DFT results

Within r2SCAN, triclinic Zn$_{10}$GaTi$_{12}$N$_{24}$ (P1) is found to have a mass per unit volume of 4.72 g cm⁻³, an E$_{compound}$ − E$_{competing}$ phases of 82 meV atom⁻¹ and an E$_{coh}$ of 5.03 eV atom⁻¹.
orthorhombic ZrGa$_2$Si (Cmcm) was studied in r2SCAN, where its mass per unit volume equals 6.08 g cm⁻³, its E$_{compound}$ − E$_{competing}$ phases equals 79 meV atom⁻¹, its E$_{coh}$ equals 4.44 eV atom⁻¹ and its electronic DOS g(E$_F$) equals 0.47 per eV per atom.
Within r2SCAN, monoclinic NdYMgSiO$_6$ (P2$_1$) is found to have a mass per unit volume of 5.97 g cm⁻³.
Within r2SCAN+rVV10, orthorhombic Lu$_7$Pd$_6$ (Pmm2) is found to have a mass per unit volume of 11.51 g cm⁻³, an E$_{compound}$ − E$_{competing}$ phases of 59 meV atom⁻¹, an E$_{coh}$ of 5.34 eV atom⁻¹ and an electronic DOS g(E$_F$) of 0.52 per eV per atom.
Within r2SCAN, tetragonal KTa$_{10}$Nb$_4$S$_4$ (P4/mmm) is found to have a mass per unit volume of 10.53 g cm⁻³, an E$_{compound}$ − E$_{competing}$ phases of 14 meV atom⁻¹, an E$_{coh}$ of 6.75 eV atom⁻¹ and an electronic DOS g(E$_F$) of 0.69 per eV per atom.
hexagonal BiAlB2O6 (#176) was studied in r2SCAN, where its mass per unit volume equals 5.73 g cm⁻³, its E$_{compound}$ − E$_{competing}$ phases equals 19 meV atom⁻¹ and its E$_{coh}$ equals 6.00 eV atom⁻¹.
Within r2SCAN, tetragonal ThAgPO (P4/nmm) is found to have a mass per unit volume of 9.20 g cm⁻³, an E$_{compound}$ − E$_{competing}$ phases of -13 meV atom⁻¹ and an E$_{coh}$ of 5.83 eV atom⁻¹.
Within r2SCAN, orthorhombic SmRu$_2$Si$_2$ (Pnma) is found to have a mass per unit volume of 8.13 g cm⁻³, an E$_{compound}$ − E$_{competing}$ phases of 85 meV atom⁻¹ and an electronic DOS g(E$_F$) of 0.41 per eV per atom.
Within r2SCAN, triclinic NdYGaAlO$_6$ (P$\bar{1}$) is found to have a mass per unit volume of 6.49 g cm⁻³ and an E$_{compound}$ − E$_{competing}$ phases of 38 meV atom⁻¹.
Within r2SCAN, orthorhombic BaCd$_4$Al$_{12}$S$_{21}$ (Fmm2) is found to have a mass per unit volume of 3.02 g cm⁻³, an E$_{compound}$ − E$_{competing}$ phases of 18 meV atom⁻¹ and an E$_{coh}$ of 4.15 eV atom⁻¹.
triclinic PbLa$_2$TeO$_8$ (P$\bar{1}$) was studied in r2SCAN, where its mass per unit volume equals 7.09 g cm⁻³, its E$_{compound}$ − E$_{competing}$ phases equals 26 meV atom⁻¹ and its E$_{coh}$ equals 5.24 eV atom⁻¹.
orthorhombic GeIrO$_4$ (Cmmm) was studied in r2SCAN, where its mass per unit volume equals 9.02 g cm⁻³, its E$_{compound}$ − E$_{competing}$ phases equals 99 meV atom⁻¹, its E$_{coh}$ equals 5.01 eV atom⁻¹ and its electronic DOS g(E$_F$) equals 0.24 per eV per atom.
Si2As2H7 (P-1) was studied in r2SCAN, where its mass per unit volume equals 1.99 g cm⁻³, its E$_{compound}$ − E$_{competing}$ phases equals 69 meV atom⁻¹ and its E$_{coh}$ equals 2.83 eV atom⁻¹.
orthorhombic HgZn$_3$O$_4$ (Pmn2$_1$) was studied in r2SCAN, where its mass per unit volume equals 7.33 g cm⁻³, its E$_{compound}$ − E$_{competing}$ phases equals 54 meV atom⁻¹ and its E$_{coh}$ equals 3.30 eV atom⁻¹.
Within r2SCAN, HfNi5 (P6/mmm) is found to have a mass per unit volume of 10.57 g cm⁻³, an E$_{coh}$ of 5.20 eV atom⁻¹ and an electronic DOS g(E$_F$) of 0.784 per eV per atom.
Within r2SCAN, trigonal LaHfSbO$_6$ (P312) is found to have a mass per unit volume of 6.84 g cm⁻³, an E$_{compound}$ − E$_{competing}$ phases of 37 meV atom⁻¹ and an E$_{coh}$ of 6.27 eV atom⁻¹.
Zn8B12O25 (Amm2) was studied in r2SCAN+rVV10, where its mass per unit volume equals 4.33 g cm⁻³, its E$_{compound}$ − E$_{competing}$ phases equals 16 meV atom⁻¹ and its E$_{coh}$ equals 5.86 eV atom⁻¹.
trigonal Zn$_7$In$_2$Te$_9$ (P3m1) was studied in r2SCAN, where its mass per unit volume equals 5.78 g cm⁻³, its E$_{coh}$ equals 2.49 eV atom⁻¹ and its electronic DOS g(E$_F$) equals 0.068 per eV per atom.
orthorhombic Ca$_2$LaMg$_2$Ge$_2$O$_8$(AsO$_4$) (Ibca) was studied in r2SCAN, where its mass per unit volume equals 4.63 g cm⁻³, its E$_{compound}$ − E$_{competing}$ phases equals -13 meV atom⁻¹ and its E$_{coh}$ equals 5.49 eV atom⁻¹.
rhombohedral BaSrBiScO$_6$ (R3) was studied in r2SCAN, where its mass per unit volume equals 6.67 g cm⁻³ and its E$_{coh}$ equals 5.38 eV atom⁻¹.
trigonal Zr$_3$Ti$_3$W$_4$Se$_6$S$_{14}$ (P3) was studied in r2SCAN+rVV10, where its mass per unit volume equals 5.35 g cm⁻³, its E$_{compound}$ − E$_{competing}$ phases equals 16 meV atom⁻¹ and its E$_{coh}$ equals 5.47 eV atom⁻¹.
WS2 (P-62c) was studied in r2SCAN+D4, where its mass per unit volume equals 7.23 g cm⁻³ and its E$_{compound}$ − E$_{competing}$ phases equals 12 meV atom⁻¹. Experimentally, WS2 (hexagonal, P63/mmc) has a density of 7.5 g/cm³ (298 K).
Within r2SCAN+rVV10, LiHg10MoSe4S8 (P1) is found to have a mass per unit volume of 7.12 g cm⁻³, an E$_{compound}$ − E$_{competing}$ phases of 149 meV atom⁻¹, an E$_{coh}$ of 2.37 eV atom⁻¹ and an electronic DOS g(E$_F$) of 0.13 per eV per atom.
Within r2SCAN, YAl(BO3)2 (R-3) is found to have a mass per unit volume of 3.98 g cm⁻³, an E$_{compound}$ − E$_{competing}$ phases of 17 meV atom⁻¹ and an E$_{coh}$ of 6.88 eV atom⁻¹.